{"formula": "ruthenium tetroxide", "sg": "I-42m, No. 121", "case": "under 6 GPa pressure", "xc": "DSH", "calculated E_g^dir [eV]": 4.727}
{"formula": "BeZnSe2", "sg": "R3m, No. 160", "xc": "hybrid DFT (HSE06)", "calculated E_g^dir [eV]": 3.413}
{"formula": "rhombohedral potassium niobate", "case": "ε_biax = +2% in the (11-20) plane, all other strains zero", "xc": "hybrid DFT (HSE06)", "calculated E_g^dir [eV]": 4.881}
{"formula": "ZnInGaTe4", "sg": "I-4, No. 82", "xc": "DD-RSH-CAM", "calculated E_g^dir [eV]": 1.520}
{"formula": "CsZn4BiAs2", "sg": "P4/mmm, No. 123", "case": "-2% [001] uniaxial strain", "xc": "HISS", "remark": "doubtful", "calculated E_g^dir [eV]": 0.284}
{"formula": "MgCa2F6", "sg": "P-31m, No. 162", "xc": "DD-RSH-CAM", "calculated E_g^dir [eV]": 13.45}
{"formula": "CdZnSn2As4", "sg": "I-4", "xc": "hybrid DFT (HSE06)", "calculated E_g^dir [eV]": 0.449, "reciprocal of the direction-averaged inverse hole effective mass [m_e]": 0.074}
{"formula": "Hf4TiS6Se4", "sg": "P3m1, No. 156", "case": "-0.5% [1-100] uniaxial strain", "xc": "CAM-B3LYP", "calculated E_g^dir [eV]": 3.398}
{"formula": "Sc2SiGeSe6", "sg": "R3, No. 146", "xc": "HSE06+D3(BJ)", "calculated E_g^dir [eV]": 2.006}
{"formula": "thorium nitride iodide", "sg": "P4/nmm, No. 129", "xc": "B3PW91", "calculated E_g^dir [eV]": 4.143}
{"formula": "Na2LaO6I", "sg": "R-3, No. 148", "xc": "DFT (LDA)", "calculated E_g^dir [eV]": 2.676}
{"formula": "InGa2P3", "sg": "Pmm2, No. 25", "xc": "HLE16", "calculated E_g^dir [eV]": 1.684}
{"formula": "trigonal lithium niobate", "case": "+2.4% [0001] uniaxial strain", "xc": "hybrid DFT (HSE06)", "calculated E_g^dir [eV]": 5.093, "experiment": "unstrained LiNbO3 (R3c): smallest direct gap = 3.9 eV (single crystal, 298 K, direct transition)"}
{"formula": "Pb4SSeTe2", "sg": "R-3m, No. 166", "xc": "r2SCAN+rVV10", "calculated E_g^dir [eV]": 0.807}
{"formula": "MgCd2S2Te", "sg": "P3m1", "case": "+3% biaxial strain in the (0001) plane", "xc": "DFT (LDA)", "calculated E_g^dir [eV]": 0.246}
{"formula": "GeO", "sg": "Imm2", "case": "at 4 GPa", "xc": "hybrid DFT (HSE06)", "calculated E_g^dir [eV]": 2.645}
{"formula": "K2AcAlSe4", "sg": "P2/m, No. 10", "xc": "DFT (r2SCAN)", "calculated E_g^dir [eV]": 1.189}
{"formula": "Ag2CdGeSeTe3", "sg": "Cm, No. 8", "case": "-1% [100] uniaxial strain", "xc": "hybrid DFT (HSE06)", "calculated E_g^dir [eV]": 0.560, "ΔE vs. the undeformed cell [meV/atom]": 0.429, "σ (uniaxial, tension positive) [GPa]": -0.433}
{"formula": "LaSc5O9", "sg": "Cm", "xc": "hybrid DFT (HSE06)", "calculated E_g^dir [eV]": 4.976}
{"formula": "BeCd3SeTe3", "sg": "Pmm2, No. 25", "xc": "hybrid DFT (HSE06)", "calculated E_g^dir [eV]": 1.685}
{"formula": "rutile germanium dioxide", "sg": "P4_2/mnm, No. 136", "case": "+1% [110] uniaxial strain", "xc": "r2SCAN-L", "calculated E_g^dir [eV]": 1.748, "experiment": "unstrained GeO2 (rutile, P42/mnm): optical gap = 5.35 eV (direct-allowed transition)"}
{"formula": "InAl4Sb5", "sg": "Cm, No. 8", "case": "lattice fixed to that of GaAl4Sb5", "xc": "hybrid DFT (HSE06)", "calculated E_g^dir [eV]": 1.925}
{"formula": "lutetium(III) selenide", "sg": "R-3c, No. 167", "xc": "WC", "calculated E_g^dir [eV]": 2.144}
{"formula": "Na2SiGeH6", "sg": "Pm, No. 6", "xc": "hybrid DFT (HSE06)", "calculated E_g^dir [eV]": 3.219}